DFT results

2H-MoSe2 (P63/mmc) with P on 1% of the Se sites (3.2×10²⁰ cm⁻³), bulk layered crystal, periodic array of neutral dopants, at the undoped r2SCAN+rVV10 lattice, no spin-orbit coupling by LAK on r²SCAN+rVV10 geometries (remark: the same calculation in HSE06 missed its lab check) → m*_opt along c (rigid-band model of the undoped host at the same hole density) 1.14 mₑ, hole optical effective mass perpendicular to c from the rigid bands of the pristine host at equal carrier density 0.869 mₑ
InAlP2 (P-4m2) with S on 6.25% of the P sites (1.4×10²¹ cm⁻³), ordered alloy, periodic array of neutral dopants, at the undoped r2SCAN lattice, no spin-orbit coupling by HSE06 on r²SCAN geometries (remark: this method missed its lab check) → optical effective mass for E ∥ c (pure host, rigid bands, equal electron count) 0.365 mₑ, in-plane (⊥ c) electron optical mass for the rigid-band host at equal carrier concentration 0.487 mₑ
cerium-doped α-Ga2O3, R-3c, with Ce substituting for 1.56% of the Ga atoms (6.5×10²⁰ /cm³), periodic array of neutral dopants, at the undoped r2SCAN lattice, no spin-orbit coupling by TASK on r²SCAN geometries (remark: the same calculation in HSE06 missed its lab check; dopant states pin the Fermi level, so the carrier count is an estimate) → optical effective mass for E ∥ c (pure host, rigid bands, equal electron count) 0.323 mₑ, in-plane (⊥ c) electron optical mass for the rigid-band host at equal carrier concentration 0.311 mₑ
Br-substituted γ-InSe (R3m, 3.12% Br on the Se site, 5.3×10²⁰ cm⁻³), bulk layered crystal, periodic array of neutral dopants, site beside 3 In (in its layer's upper half, along z), at the undoped r2SCAN+rVV10 lattice, site symmetry 3m, no spin-orbit coupling by HSE06 on r²SCAN+rVV10 geometries (remark: this method missed its lab check; another form is close in energy, and other methods may prefer it) → optical effective mass for E ∥ c (pure host, rigid bands, equal electron count) 0.320 mₑ, in-plane (⊥ c) electron optical mass for the rigid-band host at equal carrier concentration 0.336 mₑ